{"formula": "Sc5CuZn4", "sg": "P4/mmm, no. 123", "xc": "DFT-PBEsol", "calculated Eg [eV]": 0.00}
{"formula": "In2Ir2O7", "sg": "Fd-3m, no. 227", "xc": "r2SCAN-L", "calculated Eg [eV]": 0.00}
{"formula": "Ni6TiSiGe3", "sg": "P-6m2, no. 187", "xc": "DFT (LDA)", "calculated Eg [eV]": 0.00}
{"formula": "Fe4Ni5", "sg": "I4/mmm, no. 139", "case": "(100) face, 3.8 Å thick", "xc": "hybrid DFT (HSE06)", "calculated Eg [eV]": 0.00}